Computed values

## tetragonal BiPtScO₆ in P4₂nm, #102
r2SCAN shifted to the HSE06 gap results
static index of refraction (electronic only): 2.51
ε∞: 6.28
refractive index n (λ = 589 nm): 2.79
long-wavelength birefringence: 0.320
birefringence at a wavelength of 589 nm: 0.394
photon energy at which the direct absorption coefficient reaches 1 μm⁻¹: 2.16 eV